Calculated properties

[HSE06 hybrid DFT] theta-alumina, Be interstitial migration, path: the lowest for long-range travel along one line, charge +2 (remark: not checked against measurements): barrier height for migration = 0.81 eV
[DFT (PBEsol)] the 180° domain wall on (100) in polar orthorhombic (Pca21) HfO2, with the tetragonal pattern kept and the polar layers shifted by half a cell, strained across the polar axis by 0% along a and -3% along b (remark: not checked against measurements; the functionals may have ended in unlike forms of the wall): domain-wall energy = 533.3 mJ/m²
[r2SCAN meta-GGA] zirconium nitride [Fm-3m], O interstitial migration, highest saddle point for 3D diffusion, O coordinated by 4 Zr and 2 N, host N displaced from lattice sites: shortest O-Zr interatomic distance = 1.96 angstrom, shortest O-N interatomic distance = 2.09 angstrom, O–vacancy distance (vacancy on the nearest ideal N site) = 1.14 angstrom, O jump distance = 2.29 angstrom
[transition-state theory on PBEsol] single adatom of Mo on Al(111) with one quarter of its top-layer sites taken by Ge (remark: not checked against measurements; the adatom is metastable, as it's lower once it enters or rearranges the surface; functionals disagree on its spin; the added element's arrangement is assumed; the prefactor is assumed, and may be tenfold off): adatom hop rate per path along the easy diffusion direction at 25 °C = 310000 s⁻¹, adatom hop rate per path along the easy diffusion direction at 100 °C = 1.1e+07 s⁻¹, adatom hop rate per path along the easy diffusion direction at 250 °C = 7.5e+08 s⁻¹, adatom hop rate per path along the easy diffusion direction at 400 °C = 8.2e+09 s⁻¹
[r2SCAN meta-GGA] amorphous oxide of In and Ga in the atomic ratio 1:5, H atom (neighbours Ga at 1.59 Å (which has 4 O), Ga at 1.87 Å (4 O); nearest O at 2.28 and 2.57 Å) at an O vacancy holding one H (charge +1; as H on metal; the missing O was bonded to 3 Ga; nearest metals Ga at 1.8 Å, Ga at 2.0 Å, Ga at 2.1 Å, Ga at 3.1 Å and Ga at 3.6 Å) (remark: such values missed their lab check, which had only other elements; a learned potential made the glass): NQCC C_Q for ²H = 0.089 MHz, asymmetry parameter η of the electric field gradient tensor = 0.14
[harmonic transition-state theory on RPBE//rev-vdW-DF2] reaction SiHCl3* → SiHCl2* + Cl* on Si-terminated PtSi(011) (axes b < a < c) precovered with 6.3 Cl per nm², slab area 1.58 × 10⁻¹⁴ cm² per cell (remark: the layer rearranges into a higher form than its reference, and a lower one may exist; the barrier may be too high, as the path starts above the reactants' lowest state; the surface itself rearranges): log10 of the site-normalized backward rate constant in s⁻¹ at unit coverages, 300 °C = 2.9
[PBEsol at r²SCAN's lattice] 4H-silicon carbide [P63mc], complex of antisite C on the Si sublattice and a substitutional vanadium impurity at the Si site, 4H polytype, charge state +1, point group Cs (remark: the defect has a further local mode, which wasn't calculated): mean separation of the defect's carbon atom from 4 neighbouring carbon atoms = 1.649 angstrom
[r2SCAN meta-GGA] amorphous oxide of In and Zn in the atomic ratio 1:5, Zn atom (bonded to 4 O; 2.67 Å from the defect) at an O vacancy holding one H (charge +1; as H on metal; the missing O was bonded to 4 Zn; nearest metals Zn at 1.9 Å, Zn at 2.0 Å, Zn at 2.2 Å, Zn at 2.3 Å and Zn at 2.7 Å) (remark: not checked against measurements; a learned potential made the glass; without the cell's charged background, about 0.2 eV higher per unit of positive charge; with the core hole its sign may differ): Zn 1s XPS binding energy shift (initial-state approximation) referenced to the mean of all Zn sites in the defect-free film = -0.25 eV, Zn 1s binding energy shift in the initial-state approximation, relative to the same atom without the defect = 0.01 eV
[ωB97M-V/SMD//B3LYP-D4] the third intermediate in the aqueous cleavage of the Ge-N bond of GeF3-NHGe(OH)3 (a cluster model of the oxidised surface of a nitride of Ge) by HF2⁻, 3 further explicit waters, etchant at 1 mol/L, associative path; at this point: adduct: bond order (Wiberg) of the Ge–N linkage to the departing fragment = 0.58, IAO partial charge of the central Ge = 1.85 e, leaving N atom charge (IAO) = -0.90 e, Wiberg bond order of the new Ge–O bond = 0.79
[PBEsol on HSE06 geometries] α-quartz silica [P3221], complex of a substitutional Mg impurity at the Si site and a substitutional S impurity at the O site, charge -1, spin 1/2, about C1 symmetry, nucleus: O with 2 Si at 1.61 Å, 3.04 Å from the atom with the most spin: ¹⁷O Fermi contact term = -3.08 MHz, A_dip(¹⁷O) (A∥ = A_iso + 2A_dip) = -4.66 MHz, electric quadrupole interaction constant eQV_zz/h of O-17 = -5.04 MHz, Voronoi spin population of the atom = 0.028 electrons
[rev-vdW-DF2] a 3-layer stack of GaS in AbbA CaaC AccA stacking, sites lettered from the bottom, anions in capitals (remark: not checked against measurements; this method probably binds layers somewhat too strongly): per-interface interlayer cohesive energy = 15.81 meV/Å^2
[ωB97M-V/SMD//B3LYP-D4] Hf–O bond cleavage in HfF3-OHf(OH)3 (a cluster model of HfO2) by HF in aqueous solution, pathway with the entering group first bound to the metal, at 1 M etchant with 3 more explicit waters (remark: this method missed its lab check; the metal has fewer neighbors than in many solids, so may react far more easily than its film; the metal may hold too few waters; ωB97M-V's barriers on metals are below measured ones; forms with a further bridge, which can be much lower, were left out): Gibbs free energy barrier at 25 °C (largest rise from the reactants or any preceding minimum) = 65.6 kJ/mol, decadic logarithm of the Eyring–Polanyi rate per bond in s⁻¹ at 25 °C with etchant at 1 mol dm⁻³ = 1.3
[r2SCAN meta-GGA] In-Ga-Zn oxide (amorphous, 10:1:1 metal atomic ratio), O atom (bonded to 3 In; to 4 In without the defect; 3.38 Å from the defect) at an O vacancy (charge +2; the missing O was bonded to 2 In and 1 Zn; nearest metals Zn at 1.7 Å, In at 2.5 Å, In at 2.6 Å, In at 3.4 Å and In at 3.5 Å) (remark: such values missed their lab check; a learned potential made the glass): C_Q(¹⁷O) = 5.26 MHz, asymmetry parameter η of the electric field gradient tensor = 0.34
[PBEsol on rescaled r²SCAN geometries] Pd2Al3 [P-3m1], free-standing 3 nm thick (10-10) film, 25 atomic layers, both faces Al-terminated, 300 K, current along [1-210] (remark: not checked against measurements): ballistic Landauer conductance per width = 18.5 G₀/nm, conductance per unit cross-section in the ballistic limit = 0.480 ×10¹⁵ S/m², ballistic G/A as a fraction of the bulk value = 0.861, electrical conductivity normalized to the bulk value for the same constant relaxation time = 0.727
[DFT-LDA] Ruddlesden-Popper Sr4Ti3O10 with 4 Sr replaced by Ba per 2 formula units, lowest-energy arrangement found, stress-free, space group I4/mmm, axes of the ideal Ruddlesden-Popper cell with a ≤ b (remark: not checked against measurements): unit cell parameter a = 3.906 angstrom, b lattice parameter = 3.906 angstrom, c-axis length = 28.058 angstrom, formula unit volume Vfu = 214.02 Å^3, average bond angle at the anions bridging octahedra = 179.6 degrees
[DD-r²SCAN + one-dimensional multiphonon theory with HSE06 coupling] zinc oxide, complex of a substitutional Cu impurity at the Zn site and a vacant O site, N↑ − N↓ equivalent to 0 μB at q = +1 and 1 μB at q = 0 (remark: a lower electronic state was found; one charge is never the lowest (negative U); one vibration describes it poorly; from an extrapolated curve; other routes probably dominate; near or past the s-wave limit, so it only shows fast capture; such values missed their lab check badly, and real capture can be far faster): electron trapping cross-section at room temperature, direct multiphonon mechanism, trap charge +1 before capture = 2.7e-13 cm²
[rev-vdW-DF2] parallel bilayer of CdI2-type PbCl2 in AbC CaB stacking, stacking written from the bottom layer up, anion sites capitalized (remark: not checked against measurements): stacking energy relative to AbC AbC = 79.96 meV per unit cell, d_int (distance between the layers' facing atomic planes) = 3.648 angstrom
[a mean-field microkinetic model on r²SCAN+rVV10//rev-vdW-DF2 (worse than guessing on published processes)] thermal ALD of TiSi2 on Si-terminated C49-TiSi2(021) (axes a < c < b) from Ti(N(CH3)2)3Cp, then SiCl4, then H2, doses: 10 Pa for 2 s then 100 Pa for 10 s then 100 Pa for 10 s, with 5 s purges (remark: this model missed its lab check; the model has no sink for the precursor's carbon, so any that stays limits growth; no growth of TiSi2, with solid TiN favoured; that may be false, as this functional puts deposition too far uphill): net growth per cycle (GPC) of Si at 100 °C = 0.00 atoms/nm², net growth per cycle (GPC) of Ti at 100 °C = 0.00 atoms/nm², net growth per cycle (GPC) of Si at 200 °C = 0.00 atoms/nm², net growth per cycle (GPC) of Ti at 200 °C = 0.00 atoms/nm², net growth per cycle (GPC) of Si at 300 °C = 0.00 atoms/nm², net growth per cycle (GPC) of Ti at 300 °C = 0.00 atoms/nm²
[LAK on r²SCAN geometries] amorphous oxide of In and Ga in the atomic ratio 1:2, Ga atom (bonded to 4 O; 3.36 Å from the defect) at interstitial H (charge -1; as H on metal; nearest metals Ga at 1.5 Å, Ga at 2.5 Å, Ga at 3.0 Å, Ga at 3.1 Å and Ga at 3.3 Å) (remark: such values missed their lab check; a learned potential made the glass; usually not the lowest form at this charge; the sign means little, as η is near 1): gallium-71 quadrupolar coupling C_Q = -12.0 MHz
[DD-PBE0 on HSE06 geometries] monoclinic ZrO2 [P21/c], Al on Zr's site next to a vacancy of O, charge 0, spin 1/2, on the O site with 3 Zr at a mean 2.09 Å, about C1 symmetry, nucleus: Zr with 6 O at 2.04 to 2.29 Å, 3.45 Å from the atom with the most spin (remark: not checked against measurements): quadrupole interaction constant eQV_zz/h for zirconium-91 = -51.3 MHz
[HSE06 on r²SCAN geometries] amorphous oxide of In and Zn in the atomic ratio 1:3, O atom (bonded to 1 In and 2 Zn; to 1 In and 3 Zn without the defect; 1.47 Å from the defect) at interstitial H (charge +1; as a hydroxyl; nearest metals Zn at 2.4 Å, Zn at 2.4 Å, Zn at 2.5 Å, Zn at 2.5 Å and In at 3.0 Å) (remark: such values missed their lab check; a learned potential made the glass; includes a lasting rearrangement of the glass): C_Q(¹⁷O) = -2.92 MHz
[r²SCAN ΔSCF] amorphous oxide of In and Ga in the atomic ratio 1:1, Ga atom (with a share of the trapped electrons; neighbours O at 1.89 and 2.03 Å; H at 1.70 Å; nearest metal In at 2.64 Å; 1.53 Å from the defect) at an O vacancy holding one H (charge -1; as H on metal; the missing O was bonded to 3 In and 1 Ga; nearest metals Ga at 1.5 Å, In at 2.4 Å, In at 2.4 Å, In at 2.5 Å and Ga at 3.6 Å) (remark: not checked against measurements; a learned potential made the glass; it may ionize in a larger cell; metals trap two of the electrons, and in HSE06 such forms are almost never as stable as charge +1; without the cell's charged background, about 0.2 eV higher per unit of positive charge): EB(Ga 2p) − ⟨EB(Ga 2p, defect-free film)⟩ = -0.17 eV
[harmonic transition-state theory on rev-vdW-DF2] reaction Cu(CH3)* → Cu* + CH3* on Al/Cu-terminated η2-CuAl(001) (axes b < c < a) (remark: this method missed its lab check on barriers): decadic logarithm of the forward rate coefficient in s⁻¹ at 200 °C = 6.4, decadic logarithm of the forward rate coefficient in s⁻¹ at 300 °C = 7.6, decadic logarithm of the forward rate coefficient in s⁻¹ at 400 °C = 8.4, log10 of the site-normalized backward rate constant in s⁻¹ at unit coverages, 300 °C = 7.9
[B3LYP-D4/C-PCM] second transition state in the aqueous cleavage of the Si-N bond of SiH(OH)2-NHSiH3 (a silicon nitride cluster model) by OH⁻ with N(CH3)4⁺, 3 further explicit waters, etchant at 1 mol/L, its parts already together, associative path; at this point: Si-N breaks and 2 H transfers: Si–N(leaving group) distance = 1.989 angstrom, imag. freq. (abs. value) = 1076 cm⁻¹